Calculated properties

Within r2SCAN, the (131) surface of Sc2Hf3P6 (space group C2/m) is found to have a work function of 4.65 eV.

Within r2SCAN+U+rVV10, monoclinic CuAlO(AsO4) (space group #11) is found to have a mass per unit volume of 4.19 g/cm^3 and an energy above the convex hull of competing phases of 73 meV per atom. Experimentally, CuAlO(AsO4) (urusovite, P21/c) has a density of 3.93 g/cm³ (calculated from X-ray cell).

monoclinic NaAu(SO4)2 (space group #14) was studied in r2SCAN, where its mass per unit volume equals 4.17 g/cm^3, its energy above the convex hull of competing phases equals -27 meV per atom and its cohesive energy (E_coh) equals 4.05 eV per atom.

Within r2SCAN, the (111) surface of ScB4 (space group P4/mbm) is found to have a surface formation energy of 1.79 J m⁻².

monoclinic Ta3Ir4Zn (space group #10) was studied in LDA, where its ΔHf equals -0.49 eV per atom.

Within r2SCAN, Mn7Co16OsSi8 (space group Fm-3m) is found to have a site magnetic moment (max.) of 3.18 Bohr magnetons, a saturation magnetization of 1.35 T, an unsigned degree of spin polarisation at EF of 100 % and a magnetic energy difference ΔE = E_other − EFM (lowest-energy other order) of 50 meV per magnetic atom.

Within the study of a defect (r2SCAN+rVV10, against HSE06's band edges), Br-site Se in tetragonal ordered Hg0.5Zn0.5Br2 (space group #82) is found to have a defect formation energy (DFE) with EF at the center of the band gap, under defect-favoring growth conditions of 1.27 eV.

Cs3Al3Sb4 (space group P21/c) was studied in an optimally tuned hybrid (PBE-based), where its optimally tuned αSR equals 31.5 % and its Wannier spread Ω of the orbital used for tuning equals 4.50 Å².

The (331) surface of Th (space group Fm-3m) was studied in r2SCAN, where its work function equals 3.11 eV. Experimentally, Th (Fm-3m) has a work function of 3.35 eV (outgassed surface, thermionic emission).

Y5IrSn3 (space group P63/mcm) was studied in r2SCAN, where its K0 equals 64 GPa.

tetragonal potassium metagallate (space group #122) (face: (0 0 1)) was studied in r2SCAN+rVV10, where its average surface energy of the equilibrium crystal shape equals 1.18 J m⁻², its percentage of total facet area from the dominant form in the equilibrium morphology equals 47 %, its flatness of the Wulff construction equals 1, its Wulff shape elongation equals 1.03, its sphericity of the Wulff shape equals 0.95 and its formation energy E_f of 5 nm NPs equals -1.952 eV per atom.

hexagonal Pd3PtSb4 (space group #194) was studied in r2SCAN, where its mass per unit volume equals 10.04 g/cm^3, its energy above the convex hull of competing phases equals 46 meV per atom, its cohesive energy (E_coh) equals 3.95 eV per atom and its DOS at the Fermi level equals 0.43 per eV per atom.

triclinic PbGd15O24 (space group #1) was studied in r2SCAN (remark: the magnetic order is undecided), where its saturation magnetization equals 0.39 T.

CuF2 (space group Cmc21) was studied in HSE06+D3, where its calculated band-gap energy equals 4.92 eV.

Within r2SCAN, cubic Y8ON7 (space group #225) is found to have a net spin moment of 0.00 μB per atom.

Within r2SCAN, tetragonal ordered Mg0.25Cd0.5Zn0.25Te (110) (space group #82) is found to have a surface formation energy of 0.31 J m⁻².

tetragonal Cs2Ba4CuZn4Ge4Si25 (space group #82) was studied in r2SCAN, where its ΔHf equals -0.20 eV per atom.

Within r2SCAN, cubic SrLaV2O6 (space group #225) is found to have a K0 of 200 GPa.

The (001) surface of Y3InSe5 (space group P21/m) was studied in r2SCAN+rVV10, where its surface formation energy equals 0.12 J m⁻².

Within r2SCAN+rVV10, rhombohedral RePt3 (space group #166) is found to have a calculated band-gap energy of 0.00 eV.

monoclinic aluminum fluoride (space group #11) was studied in HSE06, where its calculated band-gap energy equals 10.21 eV. In experiments on AlF3 (R-3c), the band gap is 11.0 eV (approximate value).

trigonal Ta5Au4C3 (0001) (space group #156) was studied in r2SCAN, where its H2O adsorption energy ΔE_ads in the molecular state from r2SCAN equals -0.28 eV.

Within r2SCAN+U with 4 eV on Mn, rhombohedral CoMnO2 (space group #166) (u: Mn 4) is found to have an O₂ evolution overvoltage of 0.56 V, a ΔG(OH* → O*) of 1.79 eV and a Gibbs free energy of OH adsorption of 1.39 eV.

Within r2SCAN+rVV10, rhombohedral ordered Cs0.5Rb0.5Ni6In7 (space group #160) is found to have a K0 of 47 GPa.